Simulation summary

Within r2SCAN+D3(BJ), C2CuN2Se2 [C2/m] is found to have a mean density of states in a window of roughly ±0.4 eV centred on E_F of 0.212 states/eV per atom, a near-E_F spin polarization of -10.75 % and a max. atomic spin moment m_s of 0.266 μ_B.
Within PET-OMAD-S (machine-learned potential), Cs2SeO3 [P321] is found to have a volume per atom of 24.4 Å3/atom.
the Al-Pd-Cu compound AlPd₂Cu [P4/mmm] was studied in HSE06, where its volume per atom equals 13.7 Å3/atom.
the V-Cr-Ru compound V₂CrRu₉ [P4/mmm] was studied in PBEsol, where its volume per atom equals 13.2 Å3/atom.